Computed values

When the H-transfer step from adsorbed CH3CH(CH3)NCH to the Ni(111) surface, CH3CH(CH3)NCH* → CH3CH(CH3)NC* + H* is calculated with harmonic transition-state theory on rev-vdW-DF2 (remark: this method missed its lab check on barriers), the log₁₀ of the forward rate constant kf (s⁻¹) at 200 °C is 6.9, the log₁₀ of the forward rate constant kf (s⁻¹) at 300 °C is 8.1, the log₁₀ of the forward rate constant kf (s⁻¹) at 400 °C is 9.0 and the lg(k_rev/s⁻¹) at 300 °C, site-normalised, unit coverages is 4.5.
We ran r²SCAN on the 28 Ga atoms in amorphous phase of In-Ga-Zn-O with 2:2:1 cation stoichiometry (quenched sample no. 4, free of defects) (remark: such values missed their lab check; a learned potential made the glass) and found that its mean absolute ⁷¹Ga quadrupolar coupling constant C_Q over all sites is 16.4 MHz, its mean absolute ⁷¹Ga C_Q of the 21 GaO4 sites is 16.9 MHz and its mean absolute ⁷¹Ga C_Q of the 7 GaO5 sites is 14.8 MHz.
When YPd intermetallic (No. 63) ((100) single crystal, transport along [001], fully diffuse surface scattering (p = 0)) is calculated with r2SCAN + a Boltzmann size-effect model (remark: not checked against measurements; its bulk resistivity comes from a calculation that missed its lab check), the 295 K resistivity of a square nanowire, 5 nm × 5 nm cross-section is 23.7 uOhm cm, the 295 K resistivity of a square nanowire, 10 nm × 10 nm cross-section is 17.1 uOhm cm and the 295 K resistivity of a square nanowire, 20 nm × 20 nm cross-section is 13.8 uOhm cm.
When lithium diffusion via vacancies in tantalum disilicide (No. 180) (Si-site substitutional–vacancy pair, vacancy also on the Si site) is calculated with RPBE on r2SCAN geometries (remark: not checked against measurements; a lower, disordered structure isn't counted), the vacancy–solute binding energy, positive for attraction is -0.13 eV.
We ran transition-state theory on optB88-vdW//r2SCAN+rVV10 on (1-ethyl-1,4-cyclohexadiene)(ethylbenzene)ruthenium adsorbed on a full inhibitor layer of (dimethylamino)trimethylsilane (bound by SiMe3(NMe2) + H* → SiC3H9* + C2H7N; 2.8 per nm²) on amorphous SiO2 with 4.1×10¹⁴ OH/cm² (simulation cell cross-section 1.45 nm²) (remark: not checked against measurements; crowded by its periodic images; one patch of a glass that a learned potential made; the slab has a lower form; with estimated vibrations) and found that its log10 k_des (k_des in s⁻¹) for desorption of the intact molecule at 150 °C is 9.5, its log10 k_des (k_des in s⁻¹) for desorption of the intact molecule at 250 °C is 11.4 and its log10 k_des (k_des in s⁻¹) for desorption of the intact molecule at 350 °C is 12.6.
When the reaction Ru(C6H6)(tmm)* → Ru(CH2C(CH)CH2)(C6H6)* + H* on Ru(0001) precovered with 12.6 O per nm² (1.59 nm² cell, tmm: trimethylenemethane) is calculated with harmonic transition-state theory on r2SCAN+rVV10//rev-vdW-DF2 (remark: the same calculation in rev-vdW-DF2 missed its lab check on clean surfaces' barriers; the barrier may be too low, as DFT didn't follow the whole path), the lg(k_rev/s⁻¹) at 300 °C, site-normalised, unit coverages is 4.2.
We ran HSE06 on r2SCAN geometries on an O atom (bonded to 1 Ga and 3 Zn at 1.96 to 2.11 Å) in amorphous InGaZnO4 with a low mass density of 5.53 g cm⁻³ (quenched sample no. 3, free of defects) (remark: such values missed their lab check; a learned potential made the glass) and found that its C_Q (e²qQ/h) of ¹⁷O is 1.86 MHz.
When a free-standing (011) film of 6 cation layers cut from polar orthorhombic (Pca21) Hf0.5Zr0.5O2 (polar axis c, Hf and Zr in alternate planes, with 1 × (F⁻ added on the positive face and O replaced by F on the negative face) per 37 Å² cell) is calculated with r2SCAN+rVV10 (remark: not checked against measurements), the average Bader charge per cation in cation layer 1 from the P+ surface is 2.64 e, the average Bader charge per cation in cation layer 2 from the P+ surface is 2.65 e, the average Bader charge per cation in cation layer 3 from the P+ surface is 2.67 e, the average Bader charge per cation in cation layer 4 from the P+ surface is 2.66 e, the average Bader charge per cation in cation layer 5 from the P+ surface is 2.69 e and the average Bader charge per cation in cation layer 6 from the P+ surface is 2.62 e.